Calculated properties

BaSrCuAsO (No. 2) by r²SCAN (remark: doubtful: a label or description may not fit the structure that was computed) → energy difference ΔE with respect to the Pm arrangement having 57% dissimilar-atom pairs 4.907 meV atom⁻¹
KCdFBrCl (Pm), Pm order with 43% unlike pairs by GGA-PBEsol → energy difference ΔE with respect to the Pm arrangement having 57% dissimilar-atom pairs 1.176 meV atom⁻¹